Calculated properties

[ωB97M-V/SMD//B3LYP-D4] Ge–Ge bond scission by OH⁻ in water for the germanium model cluster GeH2(GeH3)–GeH3, +1 explicit H2O, [etchant] = 1 M, direct attack, no adduct formed (remark: this method missed its lab check; no saddle was found, so a constrained structure stands in for it; with so few waters the separated reactants lie too high, so the etchant seems too reactive): electronic energy of the first transition state relative to the separated reactants (Ge-O forms and Ge-Ge breaks) = 18.5 kJ/mol
[HSE06 on r²SCAN geometries] CdSe (P63mc), F on Se's site at the I2 stacking fault on (0001), charge +1 (remark: not checked against measurements): dopant segregation energy at the site closest to the fault plane, taken from the side of the polar fault with the lower dopant energy, negative values meaning segregation is favored = 0.047 eV, minimum segregation energy over sites near the planar fault, for the side of the polar fault on which the defect has the lower energy, negative if bound to the fault = 0.000 eV
[ωB97M-V/SMD//B3LYP-D4] Si–O bond cleavage in Si(OH)2F-OSi(OH)3 (a cluster model of SiO2) by H3PO4 in aqueous solution, associative path, 1 extra explicit water, 1 M etchant (remark: this method missed its lab check): gas-phase electronic energy component of the Gibbs free energy of activation at 25 °C = -38.9 kJ/mol, continuum solvation component of the Gibbs free energy barrier at 25 °C = 16.4 kJ/mol, zero-point correction to the Gibbs free energy barrier at 25 °C = 13.3 kJ/mol, thermal enthalpy component of the free energy barrier at 25 °C = -4.6 kJ/mol, ΔG‡ − ΔH‡ at 25 °C (entropic term, −TΔS‡) = 64.8 kJ/mol
[LAK on r²SCAN geometries] amorphous InGaO_x (In/Ga = 1/2), In atom (bonded to 5 O; 3.29 Å from the defect) at an O vacancy holding one H (charge +1; as H on metal; the missing O was bonded to 2 Ga; nearest metals Ga at 1.8 Å, Ga at 2.0 Å, Ga at 2.7 Å, In at 3.3 Å and In at 3.6 Å) (remark: such values missed their lab check, which had only other elements; a learned potential made the glass): indium-115 quadrupolar coupling C_Q = 251 MHz
[G0W0@ωB97X-D3(BJ)//ωB97X-D3(BJ)] gaseous BFCl2, name: dichlorofluoroborane: binding energy of occupied level 7 counted down from the HOMO, degenerate levels counted once = 17.4 eV, binding energy of occupied level 8 counted down from the HOMO, degenerate levels counted once = 17.8 eV, binding energy of occupied level 9 counted down from the HOMO, degenerate levels counted once = 20.0 eV
[transition-state theory with Eckart tunneling on ωB97M-V//ωB97X-D3(BJ)] gas-phase conversion of WCl6 to W(PH2)Cl5 via protonolysis by PH3 with release of HCl (remark: this method missed its lab check on rates): log10 of the fraction of collisions leading to reaction at 100 °C (high-pressure limit) = -20.3, log10 of the fraction of collisions leading to reaction at 200 °C (high-pressure limit) = -16.8, log10 of the fraction of collisions leading to reaction at 300 °C (high-pressure limit) = -14.5, log10 of the fraction of collisions leading to reaction at 400 °C (high-pressure limit) = -12.8
[HSE06 (partly with r²SCAN force constants) + T-matrix] MgO, B atom occupying a Mg lattice site (BMg), charge state 0, 1 unpaired spin, B displaced from the lattice site (remark: not checked against measurements; leaves out scattering by the defect's spin or reorientation): lowest resonant phonon-scattering frequency, sharp or broad, from the scattering phase shifts = 6.6 THz
[r²SCAN+rVV10//rev-vdW-DF2] reaction Rh(MeCp)(chd)* → Rh(MeCp)* + chd* on Rh(211) precovered with 7.9 O per nm², 1.78 nm² cell, chd: 1,3-cyclohexadiene (remark: the same calculation in rev-vdW-DF2 missed its lab check on clean surfaces' barriers; the barrier may be too high, as the path starts above the reactants' lowest state; the surface itself rearranges; the layer rearranges into a higher form than its reference, and a lower one may exist; the slab's lower magnetic state isn't used; it binds differently on the clean surface; the clean surface's value is doubtful): change in transition-state energy from the clean surface, with both energies relative to the gas = 2.65 eV
[rev-vdW-DF2//r²SCAN+rVV10] α-cristobalite SiO2(101) with 4.9 NH2 per nm², etch step (*O)3Si(NH2) + HF(g) → (*O)2SiF(NH2) + *OH (HF breaking the Si-O back bond), 1.63 nm² cell (remark: not checked against measurements; the surface is metastable, as it has a lower form): reactant adsorption energy (negative if bound) = -0.65 eV, energy of the product state with respect to the non-interacting reactants = 0.25 eV, product energy relative to the separated reactants at the best site found = -0.47 eV
[DFT-r2SCAN] amorphous GaZnO_x (Ga/Zn = 1/1), Zn atom (neighbours O at 1.92, 1.94 and 2.08 Å; H at 1.59 Å; nearest metal Zn at 2.83 Å; 1.59 Å from the defect) at interstitial H (charge -1; as H on metal; nearest metals Zn at 1.6 Å, Zn at 1.8 Å, Ga at 3.1 Å, Ga at 3.1 Å and Zn at 3.3 Å) (remark: not checked against measurements; a learned potential made the glass; usually not the lowest form at this charge; without the cell's charged background, about 0.2 eV higher per unit of positive charge; with the core hole its sign may differ): initial-state contribution to the Zn 1s binding energy shift from the average over Zn atoms in the defect-free film = 0.20 eV, initial-state Zn 1s core-level binding energy shift relative to the same atom in the defect-free structure = 0.10 eV
[HSE06 ΔSCF on r²SCAN+rVV10 geometries] clean (001)-oriented monoclinic HfO2 surface, surface Hf atom (bonded to 5 O, and to F of the adsorbate; 0.8 Å below the adsorbate-free surface's top heavy atom) beside reacted F2 (split into 2 × F (on Hf)), at a coverage of 0.95/nm² (remark: its lab check passed, but had no case like this; the surface is metastable, as it has a lower form; its calibration, in a metal, may not carry over; other products may be lower; less sure for a transition metal in a compound): Hf 4f7/2 core-level binding energy (CLBE, from the surface's pre-adsorption vacuum level, aligned to one measured peak) = 22.08 eV
[ωB97X-D3(BJ)] gaseous OsO3(OH)(SH): total dipole moment = 2.34 D
[transition-state theory on HSE06-D3(BJ)//r²SCAN+rVV10] AlN(10-10) with NH2 on every surface Al and H on every surface N, one per atom, reaction N-H* + N-Ga(NH2)2* → (N)2Ga(NH2)* + NH3 (condensation; following N-H* + GaMe3 → N-GaMe2* + CH4 and then N-GaMe2* + NH3 → N-GaMe(NH2)* + CH4 and then N-GaMe(NH2)* + NH3 → N-Ga(NH2)2* + CH4; the grafted Ga is bonded to one N and one NH2 of the surface), 0.93 nm² surface cell (remark: not checked against measurements; the products lie above the transition state): log10[k(100 °C)/s⁻¹] = 2.3, log10[k(200 °C)/s⁻¹] = 4.5, log10[k(300 °C)/s⁻¹] = 5.9, log10[k(400 °C)/s⁻¹] = 6.8
[PBEsol on HSE06 geometries] tetragonal GeO2, pair made of a Ge vacancy defect and a Sb atom occupying a Ge lattice site (VGe–SbGe), charge -2, spin 1/2, about C1 symmetry, nucleus: O with 3 Ge at 1.88 to 1.93 Å, 2.47 Å from the atom with the most spin: isotropic ¹⁷O hyperfine constant A_iso = -10.6 MHz, A_dip(¹⁷O) (A∥ = A_iso + 2A_dip) = -16.2 MHz, ¹⁷O quadrupolar coupling constant CQ = 6.25 MHz, Voronoi spin population of the atom = 0.096 electrons
[r²SCAN+rVV10] PtSSe-on-SnS2 bilayer, with the PtSSe layer ordered Se-Pt-S upward, going from AbC AcB to AbC BaC stacking by sliding, stacking written from the bottom layer up, anion sites capitalized, lattice mismatch fully accommodated by strain (remark: not checked against measurements): Eb (AbC AcB stacking) = 16.99 meV Å⁻², energy barrier for layer sliding, leaving AbC AcB stacking = 20.90 meV per unit cell, ΔEb/A for sliding out of AbC AcB stacking = 1.832 meV Å⁻², energy barrier for layer sliding, leaving AbC BaC stacking = 9.88 meV per unit cell, ideal interlayer shear strength for sliding from AbC AcB stacking = 386 MPa
[DFT-HSE06] O-site C near the a-Al2O3/a-InGaZnO4 interface, depth in a-InGaZnO4 = 6.9 Å, relative to interface 1 (remark: one site in one model; one charge is only metastable; includes a wider rearrangement of the stack; an unsure charge correction; this method missed its lab check): +6/+5 trap level above the valence band edge of amorphous InGaZnO4 = 4.66 eV